Simulation summary

NiAl (CsCl structure) Σ3 (111)[1-10] STGB containing interstitial O, solute coverage 1.76 atoms/nm²
functional: DFT (PBEsol)
remark: not checked against measurements
segregation energy from the same sort of site in bulk NiAl (negative if bound) (most stable site): -1.32 eV